DFT results

Within hybrid DFT (HSE06), tetragonal TiSn4O10 (P-421m, No. 113) is found to have a calculated band-gap energy of 3.18 eV.